a-InGaZnO<sub>4</sub> (low density, 5.53 g/cc), In atom (bonded to 5 O; 3.40 Å from the defect) at an O vacancy holding one H (charge +1; as H on metal; the missing O was bonded to 3 In and 1 Ga; nearest metals Ga at 1.9 Å, In at 2.3 Å, In at 2.4 Å, In at 2.5 Å and In at 3.0 Å) | LAK on r²SCAN geometries (remark: such values missed their lab check, which had only other elements; a learned potential made the glass) | ¹¹⁵In NMR quadrupolar coupling parameter C_Q -281 MHz